Calculated properties

When Ir on Pb's site in Pb2ZrTiO6 (R3m) (on the 3a site with 9 O neighbours at a mean 2.77 Å) is calculated with DD-RSH-CAM, the Ir–O nearest-neighbour bond length for charge +4 is 1.83 angstrom, the Ir dopant offset from the lattice site at q = +4 is 0.51 angstrom, the Ir–O nearest-neighbour bond length for charge +2 is 1.87 angstrom, the Ir dopant offset from the lattice site at q = +2 is 1.41 angstrom, the Ir–O nearest-neighbour bond length for charge +1 is 1.95 angstrom and the Ir dopant offset from the lattice site at q = +1 is 1.35 angstrom.